Calculated properties

BaSnO3 in its perovskite form, stress-free, space group Pm-3m, pseudocubic axes a ≤ b ≤ c by PBEsol on r²SCAN+rVV10 geometries (remark: not checked against measurements) → average a-axis dynamical effective charge of barium 2.77 e, mean barium dynamical effective charge along the b axis 2.77 e, ⟨Z*_cc⟩ of Ba 2.77 e, average a-axis dynamical effective charge of tin 4.44 e, mean tin dynamical effective charge along the b axis 4.44 e, ⟨Z*_cc⟩ of Sn 4.44 e